Calculated properties

crystal, space group, functional, energy of mixing from TiCoSb and TiCoAs in the F-43m structure [meV/atom]
Ti2Co2SbAs, "P-4m2, #115", MACE-MPA-0+D3(BJ) (machine-learned potential), 11.90